Simulation summary

Compound  Symmetry  Functional  Remark  Result
Zr₃Cu₄Ga₄  Immm  r2SCAN  -  C11 230 GPa; C12 109 GPa; C13 73.0 GPa; C22 201 GPa; C23 85.8 GPa; C33 251 GPa
BaSrAg₂As₂  P-3m1  r²SCAN+rVV10 shifted to the HSE06 gap  -  refractive index in the long-wavelength limit 3.48; high-frequency dielectric constant 12.1; index of refraction at 589 nm 4.15; birefringence in the long-wavelength limit 0.714; double refraction for 589 nm light 0.246; energy at which direct absorption first reaches 1 per micrometre 0.60 eV
Ni₈GaSi₂  C2/m  r2SCAN  -  occupation n_3p per Si atom 3.1; DOS-weighted average of E − EF over occupied Si 3p states -5.02 eV
K₂Cu₂HfSe₄  C2/m  r2SCAN  -  average electron effective mass 0.49 m_e
La₃CuAg₂  Cmmm  r2SCAN  -  distance between the nearest lanthanum and copper atoms 3.12 Å; distance between the nearest lanthanum and silver atoms 3.27 Å
NiInTe2  I-42d  r²SCAN+rVV10  -  ρ × λ (worst axis) 32.1 ×10⁻¹⁶ Ω m²; transport spin polarization Pt 0.0 %
Mn5C2  C2/c  r2SCAN  -  C46 -14.6 GPa
C16H18N2  P-1  HSE06  -  calculated Eg (direct) 2.80 eV; calculated energy gap including spin-orbit interaction 2.70 eV
BaV₂O₆  P2₁/c  r²SCAN + SOC  -  r2SCAN gap with SOC 2.55 eV
SrRhCu₂  R-3m  r2SCAN  -  ωp 4.37 eV; √⟨v_F²⟩ 5.28 ×10⁵ m/s; electrical resistivity times electron MFP 14.5 ×10⁻¹⁶ Ω m²; minimum plasma energy ħω_p 2.87 eV; plasma frequency along the direction where it is highest 4.95 eV; product of bulk resistivity and mean free path (ρ0λ) along the optimal axis 11.0 ×10⁻¹⁶ Ω m²
ScZr₂Al₂  P4/mbm  r2SCAN  -  occupation n_3d per Sc atom 1.6; DOS-weighted average of E − EF over occupied Sc 3d states -0.94 eV; occupation n_4d per Zr atom 3.2; DOS-weighted average of E − EF over occupied Zr 4d states -1.36 eV; occupation n_3p per Al atom 2.4; DOS-weighted average of E − EF over occupied Al 3p states -2.05 eV
EuHgBr₂  R-3m  r²SCAN+rVV10  -  effective valence band density of states (300 K) 1.6e+21 cm^-3; VB1–VB2 splitting in the spin channel of the VBM 0.00 eV; separation of the valence-band edges of the two spin channels 2.14 eV
Zr₁₀AuBi₆  P-31m  r2SCAN  -  average Bader charge of Zr 1.08 e; average Bader charge of Au -1.86 e; average Bader charge of Bi -1.49 e
K₂SrNpF₈  Pmmm  r²SCAN+U  -  magnetisation μ0M 0.17 T
LiFe₃Cl₈  C2/m  r²SCAN+U+rVV10  -  largest sphere-integrated spin magnetisation 4.06 μ_B
BaMg₂AgGa  I4mm  r2SCAN  -  Ba-5d N(EF) per eV per Ba atom 1.14; Ag-4d N(EF) per eV per Ag atom 0.036; Ga-4s N(EF) per eV per Ga atom 0.041; Ga-4p N(EF) per eV per Ga atom 1.17
K2TeF6  P31c  r²SCAN + SOC  -  VB spin splitting 4 meV; CB spin splitting 0.00 meV
Na₄OsH₆  R-3c  r2SCAN  -  distance to the convex hull 0.0 meV per atom; cohesive energy of the solid 2.73 eV per atom; mass density 3.53 g/cm³; energy of formation including the spin-orbit interaction -0.321 eV per atom
TiGaAl₂  I4/mmm  r2SCAN  -  K0 115 GPa
thiospinel CuIr₂S₄  Fd-3m  r2SCAN  metallic, and in good metals electrons carry most of the heat  electronic contribution to the thermal conductivity at 300 K (Wiedemann–Franz law) 5.1 W/(m K); B/G 2.48; speed of sound (longitudinal) 4.90 km s⁻¹; speed of sound (transverse waves) 2.51 km s⁻¹; average sound velocity 2.81 km s⁻¹; Debye temperature TD 325 K; κ_min 0.83 W/(m K)
La₇GdO₁₂  I2₁2₁2₁  r²SCAN shifted to the HSE06 gap  -  energy at which direct absorption first reaches 1 per micrometre 5.26 eV; calculated excess of the optical onset over the energy gap 0.26 eV; energy at which direct absorption first reaches 10 per micrometre 5.70 eV; direct-transition absorption coefficient α(589 nm) 0.00 per μm; maximum theoretical PV efficiency for a 0.5-micrometer-thick absorber (direct absorption only) 0.0 %
CaTiPt₂Al  I-4m2  r2SCAN  -  reflectivity for light of wavelength 450 nm 50 %; reflectivity for light of wavelength 550 nm 50 %; reflectivity for light of wavelength 633 nm 47 %; reflectivity for light of wavelength 650 nm 46 %
Mg5HfIn6  Immm  r2SCAN  -  Hf-5d N(EF) per eV per Hf atom 1.22; In-5s N(EF) per eV per In atom 0.085; In-5p N(EF) per eV per In atom 0.34
Ta₄BTe₈  Pbam  r²SCAN+rVV10  -  D(EF) 0.25 per eV per atom
Rb₄U₃PuO₁₂  C2/m  r²SCAN+U  -  magnitude of the spin contribution to the plutonium magnetic moment in the presence of SOC 3.40 μ_B
Rb3TlV2Cl9  C2/m  r²SCAN+U+rVV10  -  magnitude of the spin contribution to the vanadium magnetic moment in the presence of SOC 2.10 μ_B
Y₃As₂P  P-3m1  r2SCAN  -  reflectivity for light of wavelength 450 nm 35 %; reflectivity for light of wavelength 550 nm 35 %; reflectivity for light of wavelength 633 nm 36 %; reflectivity for light of wavelength 650 nm 37 %
Rb₃Ba₂UO₆  C2/m  r²SCAN+U shifted to the HSE06 gap  -  refractive index at 589 nm normal to the ab plane 1.84; refractive index for 589 nm light polarised parallel to the a-axis 1.89; RI at 589 nm (along b) 1.90
CaBi₂GaO₆  R3  r2SCAN  -  ΔHf -1.76 eV per atom
HfRhIrIn  F-43m  r2SCAN  -  reflectivity for light of wavelength 450 nm 40 %; reflectivity for light of wavelength 550 nm 40 %; reflectivity for light of wavelength 633 nm 50 %; reflectivity for light of wavelength 650 nm 50 %
Sb2O5  C2/c  r²SCAN + SOC  -  VB spin splitting 0.00 meV; linear spin-splitting coefficient for holes 0.00 eV Å; CB spin splitting 0.00 meV; coefficient α of the linear-in-k spin splitting in the conduction band 0.00 eV Å
Nb₃Ni₅Sb₅  C2  HSE06  -  calculated band gap 0.71 eV